PtIrCaSi2 in I-4m2, tetragonal by r²SCAN -> ħω_p 4.23 eV, r.m.s. Fermi speed 5.96 ×10⁵ m/s, λ × ρ0 17.1 ×10⁻¹⁶ Ω m², lowest Drude plasma frequency 4.05 eV, maximum plasma frequency 4.56 eV, resistivity–mean free path product along the best axis 15.9 ×10⁻¹⁶ Ω m²
TcCeBaN4 in P21/m, monoclinic by r²SCAN -> E above hull 0.0 meV atom⁻¹, cohesion energy 5.46 eV per atom, volumetric mass density 5.62 g/cm³
GaAu4Mg in Cmmm, orthorhombic by r²SCAN -> bare conduction-electron plasma energy Ep 7.74 eV, lowest of the three principal unscreened plasma energies 7.19 eV, plasmonic quality factor −ε1/ε2 at 633 nm 1.1, solar energy absorption of an opaque layer 24 %, luminous transmittance of a 10 nm thick film 29 %, energy width ΔE of the hyperbolic window 0.00 eV
Li2BeCl4 in Pnma by r²SCAN -> mean Li Bader volume 3.7 Å3, mean Be Bader volume 1.8 Å3, mean Cl Bader volume 30.6 Å3
SrRbAsS4 in P21/m, monoclinic by r2SCAN+rVV10 -> E above hull 0.0 meV atom⁻¹, cohesion energy 3.81 eV per atom, volumetric mass density 3.21 g/cm³
HfTiCuZn in F-43m by r²SCAN -> mean atomic volume 16.2 Å^3/atom
ordered LaSe0.2S0.8 in Immm, orthorhombic by r2SCAN+rVV10 -> K0 85 GPa
BaCa2PbI8 in P2/m by r2SCAN+rVV10 -> ΔHf -1.57 eV per atom
Zn6Mg6Y in Immm, orthorhombic by r²SCAN -> energy width ΔE of the hyperbolic window 0.00 eV, avg. Im ε_inter for λ from 800 to 2500 nm 59
Ni4As3Se5 in R3, rhombohedral by HSE06 -> maximum absolute local magnetic moment on Ni (atomic-sphere integration) 1.20 μ_B, maximum absolute local magnetic moment on As (atomic-sphere integration) 0.13 μ_B
IrFe in Cm, monoclinic, 193Ir Mössbauer parameters by r²SCAN -> mean IS (vs. metallic Ir) 0.59 mm/s
InNbZr6 in Pm-3, cubic by r²SCAN -> ΔHf -0.06 eV per atom
Fe3TiSi2 in P-3m1, trigonal by r²SCAN -> Ti-site Vzz -0.16 ×10²¹ V/m², Ti-site field-gradient asymmetry parameter 0.00, Ti NQCC (absolute value) 0.957 MHz, highest-frequency Ti NQR line 0.205 MHz
Mn22GeC6 in P-1, triclinic by r²SCAN -> mean Mn Bader volume 10.8 Å3, mean Ge Bader volume 15.2 Å3, mean C Bader volume 9.8 Å3
Mg2CaS3 in P-3m1, trigonal by r2SCAN shifted to the HSE06 gap -> direct absorption onset at α = 1 μm⁻¹ 4.51 eV, calculated onset energy in excess of the band gap Eg 0.64 eV, direct absorption onset at α = 10 μm⁻¹ 5.08 eV, α_dir(589 nm) 0.00 per μm, limiting efficiency of a 0.5-micrometre-thick solar cell based on the direct absorption spectrum 0.0 %
Pr3Si2S8Br in C2/c, monoclinic by r²SCAN (remark: 4f levels left out) -> E above hull 0.0 meV atom⁻¹, volumetric mass density 4.02 g/cm³ [experimental value: density = 4.168 g/cm³ (single crystal, X-ray density)]